Compound & Symmetry & Functional & Atomic volume [Å³ per atom] \\
\hline
Sr2AgCu & R3m & r2SCAN meta-GGA & 34.0 \\